Q: What does GAM give for N substituting for C (next to 1 Si and 3 Ti) in WTiSi3C5 [P3m1] (1 in 20) (remark: doubtful: the cells may differ in a second way, such as a distortion that only some of them made, so their differences needn't come from the stated change)?
A: The electronic density of states near the Fermi level (within about 0.4 eV) is 0.287 states/eV per atom.

Q: What does DFT-r2SCAN give for V₂MoO₆(001) [#136] (slab thickness = 16.5 Å)?
A: The calculated energy band gap is 0.00 eV.